LaNiRhGaSn in P4/nmm, #129; DFT-r2SCAN; main component Vzz of the EFG tensor at La: -0.17 ×10²¹ V/m²; EFG asymmetry parameter η at the La site: 0.00; magnitude of CQ(La): 0.843 MHz; highest nuclear quadrupole resonance frequency of lanthanum: 0.181 MHz; main component Vzz of the EFG tensor at Rh: -3.19 ×10²¹ V/m²; EFG asymmetry parameter η at the Rh site: 0.00
PbFCl-type CaHCl in P4/nmm; DFT-r2SCAN; main component Vzz of the EFG tensor at Ca: 0.98 ×10²¹ V/m²; EFG asymmetry parameter η at the Ca site: 0.00; magnitude of CQ(Ca): 0.963 MHz; highest nuclear quadrupole resonance frequency of calcium: 0.206 MHz; main component Vzz of the EFG tensor at H: 0.02 ×10²¹ V/m²; EFG asymmetry parameter η at the H site: 0.00
Sm2PdGa12 in P4/nbm, #125; DFT-r2SCAN; main component Vzz of the EFG tensor at Pd: 1.48 ×10²¹ V/m²; EFG asymmetry parameter η at the Pd site: 0.00; magnitude of CQ(Pd): 23.7 MHz; highest nuclear quadrupole resonance frequency of palladium: 7.10 MHz
SrCaMg2Au4 in R-3m, #166; DFT-r2SCAN; main component Vzz of the EFG tensor at Sr: -4.31 ×10²¹ V/m²; EFG asymmetry parameter η at the Sr site: 0.00; magnitude of CQ(Sr): 31.8 MHz; highest nuclear quadrupole resonance frequency of strontium: 5.29 MHz; main component Vzz of the EFG tensor at Ca: -1.71 ×10²¹ V/m²; EFG asymmetry parameter η at the Ca site: 0.00
Zr4W3 in P6/mmm, #191; DFT-r2SCAN; main component Vzz of the EFG tensor at W: 7.96 ×10²¹ V/m²; EFG asymmetry parameter η at the W site: 0.32
K2Ag2TeSe4 in C2/m, #12; r2SCAN+rVV10; main component Vzz of the EFG tensor at K: -0.76 ×10²¹ V/m²; EFG asymmetry parameter η at the K site: 0.49; magnitude of CQ(K): 1.11 MHz; highest nuclear quadrupole resonance frequency of potassium: 0.580 MHz; main component Vzz of the EFG tensor at Ag: -1.67 ×10²¹ V/m²; EFG asymmetry parameter η at the Ag site: 0.24
Mn2RuZnN in P4/mmm; DFT-r2SCAN; main component Vzz of the EFG tensor at Mn: -8.27 ×10²¹ V/m²; EFG asymmetry parameter η at the Mn site: 0.56; magnitude of CQ(Mn): 66.0 MHz; highest nuclear quadrupole resonance frequency of manganese: 18.8 MHz; main component Vzz of the EFG tensor at Ru: -3.92 ×10²¹ V/m²; EFG asymmetry parameter η at the Ru site: 0.00
KSm(SO4)2·H2O in P21/c; DFT-r2SCAN; main component Vzz of the EFG tensor at K: -1.72 ×10²¹ V/m²; EFG asymmetry parameter η at the K site: 0.53; magnitude of CQ(K): 2.51 MHz; highest nuclear quadrupole resonance frequency of potassium: 1.31 MHz
Ra2NH in P-3m1, #164; r2SCAN+rVV10; main component Vzz of the EFG tensor at Ra: -12.2 ×10²¹ V/m²; EFG asymmetry parameter η at the Ra site: 0.00; main component Vzz of the EFG tensor at N: 0.26 ×10²¹ V/m²; EFG asymmetry parameter η at the N site: 0.00; magnitude of CQ(N): 0.130 MHz; highest nuclear quadrupole resonance frequency of nitrogen: 0.097 MHz
Ag5Ge2O6 in P-31m; DFT-r2SCAN; main component Vzz of the EFG tensor at Ge: 1.13 ×10²¹ V/m²; EFG asymmetry parameter η at the Ge site: 0.00; magnitude of CQ(Ge): 5.37 MHz; highest nuclear quadrupole resonance frequency of germanium: 0.895 MHz; main component Vzz of the EFG tensor at O: -7.78 ×10²¹ V/m²; EFG asymmetry parameter η at the O site: 0.23
LuTeAt in Pmmn; r2SCAN+rVV10; main component Vzz of the EFG tensor at Lu: 4.35 ×10²¹ V/m²; EFG asymmetry parameter η at the Lu site: 0.43; magnitude of CQ(Lu): 367 MHz; highest nuclear quadrupole resonance frequency of lutetium: 77.1 MHz; main component Vzz of the EFG tensor at Te: 4.78 ×10²¹ V/m²; EFG asymmetry parameter η at the Te site: 0.05
ScMgZrRu in P4mm, #99; DFT-r2SCAN; main component Vzz of the EFG tensor at Ru: 0.88 ×10²¹ V/m²; EFG asymmetry parameter η at the Ru site: 0.00; magnitude of CQ(Ru): 9.75 MHz; highest nuclear quadrupole resonance frequency of ruthenium: 2.93 MHz